Simulation summary

At the PBEsol level, Sc-for-Al substitution at the Al₃Sc(111)‖w-AlN(0001̄) (N-terminated) coincidence interface (single antisite per 1.16 nm², domain-matched 4:13 in surface cells, rotated 13.9°, residual strain of 3.2% and 3.2% in the AlN) (remark: the same calculation in r2SCAN missed its lab check; an idealized interface, with no sites tried inside the AlN; the conductor would break within itself first; the fracture surfaces are metastable; includes a transfer of charge that parted faces wouldn't have) shows a work-of-separation change per antisite atom, Rice–Wang, AlN fracture surface (embrittling if negative) of -4.57 eV.